Formula  Space group  Method  Shear sound speed (polycrystalline) [km s⁻¹]  Elastic Debye temperature θ_D [K]  Directionally averaged hole effective mass (harmonic mean) [m₀]
Ra4SO3  C2/m  GGA-PBEsol  1.506  168.2  1.031